Calculated properties

With r2SCAN+rVV10, we obtain for Y4Te3Se2S2 (#12) an occupied Se 4p band centre relative to the VBM of -1.95 eV, a S 3p orbital occupancy per atom of 4.8 and an occupied S 3p band centre relative to the VBM of -2.31 eV. With r2SCAN+rVV10, we obtain for C12H8ClN3OS (#2) an average volume per atom of 11 Å³/atom.